We ran r2SCAN+rVV10 on triclinic Li2TlReBr8 (space group P-1) and found that its electron effective mass m* is 2.60 m0.

When monoclinic C16H14CdN6 (space group P21/c) is calculated with r2SCAN+rVV10, the electron effective mass m* is 7.30 m0.

We ran r2SCAN+rVV10 on C4H16As2N2O8 (space group P21/c) and found that its electron effective mass m* is 0.75 m0.

When miguelromeroite (Mn5(HAsO4)2(AsO4)2·4H2O) is calculated with r2SCAN+U, the electron effective mass m* is 0.44 m0.

When orthorhombic Ba2InAlSe5 (space group Cmc21) is calculated with r2SCAN+rVV10, the electron effective mass m* is 0.34 m0.

We ran r2SCAN+rVV10 on triclinic LiClF (space group P-1) and found that its electron effective mass m* is 5.60 m0.

When cubic PbUF6 (space group Fm-3m) is calculated with r2SCAN+U, the electron effective mass m* is 6.60 m0.

We ran r2SCAN+rVV10 on tetragonal Cu2MoSe4 (space group I-42m) and found that its electron effective mass m* is 1.60 m0.